Simulation summary

Calculations on TiAl in P4/mmm (L10 structure, in tension along [110], other stresses relaxed) with r²SCAN (remark: past the first instability in r2SCAN) yield a ρv² of the slowest elastic wave at 7.5% elongation of 21.0 GPa, a ρv² of the slowest elastic wave at 10% elongation of 14.6 GPa and a ρv² of the slowest elastic wave at 12.5% elongation of 6.1 GPa.
Calculations on an O atom (bonded to 2 In and 1 Ga; to 3 In and 1 Ga without the defect; 3.18 Å from the defect) at interstitial H (charge -1; as a hydroxyl; nearest metals Ga at 2.3 Å, Ga at 2.5 Å, Ga at 2.5 Å, Ga at 2.6 Å and In at 3.0 Å) in amorphous In-Ga oxide (In:Ga = 1:2) with LAK on r2SCAN geometries (remark: such values missed their lab check; a learned potential made the glass; metals trap two of the electrons, and in HSE06 such forms are almost never as stable as charge +1; includes a lasting rearrangement of the glass) yield an electric quadrupole coupling constant C_Q of the O-17 nucleus of 3.56 MHz.
Calculations on an O atom (in C3H7O; bonded to C, and to Zn of the surface; accepting 2 H bonds from O) of reacted iPrOH (split into C3H7O (on Zn) and H (on O)) on hydroxylated w-ZnO(0001) with a bridging OH coverage of 5.6 nm⁻² (coverage 0.92 per nm²) with PBEsol ΔSCF on r2SCAN+rVV10 geometries (remark: not checked against measurements; the slab has an unscreened polarization field; other products may be lower) yield an O 1s core-level shift (CLS) vs. O bonded to H and C in gas-phase iPrOH of -4.47 eV.
Calculations on a gain peak (mostly the Si-H stretch of SiH bonded to three Si) in the infrared difference spectrum (after less before, reacting groups only, field normal to the surface, 20 cm-1 line width) of the step O-H* + O-HfCl3* → (O)2HfCl2* + HCl (earlier: HfCl4 binds at O-H and loses Cl as HCl) on silicon (100)-(2×1) surface with one OH group and one hydrogen atom per dimer and the groups lined up on one side of the row (1.2 nm² cell) with r2SCAN+rVV10 (remark: the product may have lower forms) yield a harmonic vibrational frequency of 2154 cm⁻¹.
Calculations on a surface In atom (bonded to H and 3 P; 0.1 Å below the adsorbate-free surface's top heavy atom) beside the adsorbed product of the step H2 → H* + H* (H2 dissociates at a bond to H) on bare InP(110) (coverage 0.68 per nm²) with HSE06 ΔSCF on r2SCAN+rVV10 geometries (remark: its lab check passed, but had no case like this; the product may have lower forms) yield an In 3d5/2 CLS relative to the substrate component of -0.21 eV.
Calculations on an F atom (bonded to 2 Hf of the surface) of reacted XeF2 (split into Xe (with no bond to the surface) and 2 × F (on Hf)) on hydroxylated monoclinic HfO2(001), with 7.6 bridging OH per nm² (coverage 0.95 per nm²) with HSE06 ΔSCF on r2SCAN+rVV10 geometries (remark: its lab check passed, but had no case like this; other products may be lower) yield a BE(F 1s) relative to E_vac of the surface prior to adsorption (single-line experimental calibration) of 690.42 eV.
With PBEsol, we obtain for SnS-type Janus monolayer Si₂SSe having Si–S atoms on the top face and Si–Se atoms on the bottom face (in a form that is relaxed from a start with the two planes slid opposite ways, and the metals close together between the chalcogens, on the polar form's lattice) (remark: not checked against measurements; the gap closes away from the polar form, so it's sensitive to the k-mesh; the gap closes, so it's sensitive to the k-mesh) a relative energy (polar phase set to zero) of -922.87 meV per 4-atom cell.
With rev-vdW-DF2, we obtain for SiH3Cl adsorbed on Si-terminated PtSi(011) (axes b < a < c) precovered with 4.4 PF3 per nm² (1.58 nm² cell) (remark: the layer rearranges into a lower form than its reference; the search may have missed a lower arrangement of the layer) a net Bader charge of the adsorbate of 0.02 e, a change in work function due to adsorption of 0.08 eV and an ω_max of the adsorbate (harmonic) of 2212 cm⁻¹.
Calculations on Ni-vacancy-assisted migration of Ni-site Pd in Ni (nickel) (path: the lowest for long-range travel) with RPBE yield a diffusion barrier of 1.02 eV.
With r²SCAN, we obtain for a Zn atom (bonded to 4 O; 3.60 Å from the defect) at an O vacancy holding two H (charge +2; as one H on metal and a hydroxyl; the missing O was bonded to 2 In and 2 Zn; nearest metals Zn at 2.2 Å, In at 2.2 Å, Zn at 2.3 Å, In at 2.6 Å and In at 2.9 Å) in amorphous In-Zn oxide (In:Zn = 2:1) (remark: not checked against measurements; a learned potential made the glass; includes a lasting rearrangement of the glass; without the cell's charged background, about 0.2 eV higher per unit of positive charge; with the core hole its sign may differ) a Zn 1s binding energy shift in the initial-state approximation, relative to the Zn mean in the pristine film of -0.05 eV and an initial-state Zn 1s core-level binding energy shift relative to the same atom in the defect-free structure of 0.12 eV.
Calculations on a Cd_Si center in ZrSiO₄ (zirconium(IV) silicate) in I4₁/amd, #141 (with the pure elements as reservoirs) with rev-vdW-DF2 with HSE06 band edges (remark: not converged with the cell's size; not checked against measurements) yield a formation energy (E_F = E_g/2) of 8.76 eV and an equilibrium charge state for a mid-gap Fermi level of -2 e.
Calculations on wurtzite-structure Al₀.₇₅Sc₀.₂₅N containing 4.17 at.% calcium and 4.17 at.% silicon relative to total cations (stress-free, one quasi-random Al32Sc12Si2Ca2N48 cell, uniform polarization reversal through the layered hexagonal structure) with r2SCAN+rVV10 yield a volume per cation at the transition state of 21.74 Å3, an axial ratio c/a at the transition state of 1.281 and a calculated band gap (at the transition state) of 2.29 eV.
Calculations on the reaction Zn-O + NH3 → Zn-NH2 + H-O of one molecule with one Zn-O bond in non-crystalline InGaZnO₄ (at one 1.97 Å bond picked as typical, with the attacked Zn bonded to 5 O, and the leaving O to 1 Zn and 3 In at angles of 92°, 115° and 139° to the bond) with PBE0-D3(BJ) on r2SCAN+rVV10 geometries (remark: a learned potential made the glass) yield a calculated E_g (Γ point, unreacted cell without the molecule) of 3.34 eV and a calculated reactant-state energy gap of the cell at the Gamma point (molecule alongside) of 3.23 eV.
With LAK with a full core hole on r2SCAN geometries, we obtain for an O atom (neighbours Ga at 1.87 Å (which has 4 O), Ga at 1.93 Å (4 O), Ga at 1.94 Å (5 O)) in amorphous Ga2O3 (defect-free, quenched sample 6, 1 eV broadening, energy scale calibrated to ZnO's measured peak) (remark: such values missed their lab check; a learned potential made the glass) an O K-edge absorption threshold (taken at a cross-section of 0.25 Mb) of 533.05 eV, an E_centroid (O K-edge XAS, 528–548 eV) of 538.75 eV, an energy of the 1st of 2 peaks in the oxygen K-edge X-ray absorption spectrum of 534.7 eV and an energy position of oxygen K-edge XANES peak 2 of 2 of 538.0 eV.
Calculations on the (F_C–P_C) defect complex in 4H-carborundum (4H polytype, charge +1, spin 1/2, on the quasi-cubic site of C and the quasi-cubic site of C, about C1 symmetry, nucleus: P with 4 Si at 2.16 to 2.24 Å, part of the defect, 3.54 Å from the atom with the most spin) with DD-PBE0 on HSE06 geometries yield an integrated spin magnetization in the atom's Voronoi volume of 0.020 electrons.
With r²SCAN, we obtain for NbAl₃ (niobium trialuminide) in I4/mmm, #139 (D022 structure, under a constant hydrostatic tension of 2 GPa, in tension along [100], other stresses relaxed, stress and strain counted from the hydrostatic state) (remark: past the first instability in r2SCAN) a lowest vibrational frequency of a small supercell strained 15% in tension (rigid translations removed, imaginary shown as negative) of -1.24 THz.
With PBEsol on HSE06 geometries, we obtain for the (Ca_Ga–Mn_Ga) defect complex in GaN (gallium mononitride) (charge -1, spin 2, about Cs symmetry, nucleus: Ga with 4 N at 1.94 to 1.95 Å, 3.12 Å from the atom with the most spin, mean of 2 alike) (remark: the sign means little, as η is near 1) an e²qQ/h for ⁶⁹Ga of 2.49 MHz.
Calculations on hydrogen interstitial (H_i) in amorphous In-Ta oxide with In:Ta = 5:1 with HSE06 (remark: a learned potential made the glass; not checked against measurements; some of its traps are shallow in r2SCAN, and may ionise in a larger cell) yield a SD over sites of E(OH beside 2 trapped e⁻) − E(hydride) at q = -1 of 0.44 eV.
Calculations on PtF on Pt(111) with rev-vdW-DF2 yield a shortest bond between an Pt atom of the adsorbate and an Pt atom of the surface of 2.56 Å and a Pt–F bond distance in the adsorbate of 1.90 Å.
Calculations on a Br_O center in magnesium aluminium oxide spinel in Fd-3m, #227 with r2SCAN with HSE06 band edges (remark: the carriers may be the host's own; a charge may not be stable; this method missed its lab check on levels) yield a 0–0 transition energy for electron capture starting from charge state +2 of 6.64 eV, a reorganisation energy λ for electron capture by a centre of charge +2 of 0.67 eV, a mean phonon energy ħω for electron capture at q = +2 of 76 meV, a HR factor S, lower limit (e⁻ capture, charge state +2) of 8.8, a classical electron capture barrier for charge state +2 of 13.26 eV and a PL band width W(300 K) for electron capture by the +2 state of 0.56 eV.
With transition-state theory on r2SCAN+rVV10 with PBEsol's prefactor, we obtain for a single Cu adatom on Cr-substituted Ta(110) (Cr in 1/4 of the top layer) (remark: not checked against measurements; the added element's arrangement is assumed) a hopping rate per path in the easiest direction at 25 °C of 9600 s⁻¹, a hopping rate per path in the easiest direction at 100 °C of 450000 s⁻¹, a hopping rate per path in the easiest direction at 250 °C of 3.6e+07 s⁻¹ and a hopping rate per path in the easiest direction at 400 °C of 4.1e+08 s⁻¹.
With harmonic transition-state theory on rev-vdW-DF2, we obtain for the reaction MoO2(acac)2* → MoO2(acac)* + acac* on Mo(110) precovered with 14.3 Zn per nm² (1.75 nm² cell, acac: acetylacetonate) (remark: this method missed its lab check on clean surfaces' barriers; DFT didn't follow the whole path; may be too fast, as any rise to the separated fragments isn't counted) a log10(k_f/s⁻¹) at 200 °C of 2.3, a log10(k_f/s⁻¹) at 300 °C of 4.3, a log10(k_f/s⁻¹) at 400 °C of 5.6 and a log₁₀ of the surface reaction probability per collision from the gas phase at 300 °C of -0.5.
Calculations on SiF₄ on an otherwise clean Pd(111) surface (coverage 0.95 per nm², intact) with r2SCAN+rVV10 yield a minimum nonbonded F(ads)···Pd(surf) distance of 2.94 Å and a maximum change in Si–F bond length upon adsorption of 0.004 Å.
With LAK on r2SCAN geometries, we obtain for a Zn atom (bonded to 5 O; 3.76 Å from the defect) at an O vacancy holding one H (charge -1; as H on metal; the missing O was bonded to 1 Ga and 3 Zn; nearest metals Zn at 1.8 Å, Zn at 1.9 Å, Ga at 2.3 Å, Zn at 2.4 Å and Zn at 3.3 Å) in amorphous oxide of Ga and Zn in the atomic ratio 1:2 (remark: such values missed their lab check; a learned potential made the glass; metals trap two of the electrons, and in HSE06 such forms are almost never as stable as charge +1; includes a lasting rearrangement of the glass) a ⁶⁷Zn quadrupole coupling constant (C_Q) of -12.3 MHz.